Computed values

Task: estimate the DFT-r2SCAN result for orthorhombic tungsten disilicide (space group Fddd).
Answer: density of states within about 0.2 eV of the Fermi energy 0.255 states/eV per atom

Task: estimate the DFT-r2SCAN result for TaMoAs2 (space group Imm2) (+2% biaxial strain in the (100) plane).
Answer: density of states within about 0.2 eV of the Fermi energy 0.359 states/eV per atom, Fermi-surface average of vF 4.607 10⁵ m/s, direction-averaged Drude plasma frequency 3.542 eV, direction-averaged ρλ 19.38 10⁻¹⁶ Ω m², E_strain 12.99 meV per atom and average in-plane stress (σxx + σyy)/2 (tensile > 0) 6.097 GPa

Task: estimate the revTPSS result for AlSn3Cu2 (space group Fmm2) (-1.2% uniaxial strain along [010]).
Answer: density of states within about 0.2 eV of the Fermi energy 0.362 states/eV per atom

Q: What does DFT (LDA) give for Zr2Zn2GaGe (space group P-6m2)?
A: The density of states within about 0.2 eV of the Fermi energy is 0.301 states/eV per atom.

Task: estimate the optB86b-vdW result for orthorhombic HfTiNi₂W₂ (space group Imm2).
Answer: density of states within about 0.2 eV of the Fermi energy 1.250 states/eV per atom

Task: estimate the MS0 result for Y3CuZn2Al3 (space group P-62m).
Answer: density of states within about 0.2 eV of the Fermi energy 0.478 states/eV per atom

Task: estimate the OFR2 result for trigonal SrAu₂AgAl₂ (space group P3̄m1).
Answer: density of states within about 0.2 eV of the Fermi energy 0.343 states/eV per atom

Q: What does TM give for tetragonal AlPdAu₆ (space group I4/mmm) (cell parameters taken from MgPdAu₆)?
A: The density of states within about 0.2 eV of the Fermi energy is 0.305 states/eV per atom.